DFT results

Al3GaSb2As2 (Fmm2)
functional: PET-OMat-S (machine-learned potential)
formation enthalpy: -0.26 eV per atom

MgZnO2 (R-3m)
functional: MACE-MPA-0+D3(BJ) (machine-learned potential)
formation enthalpy: -2.23 eV per atom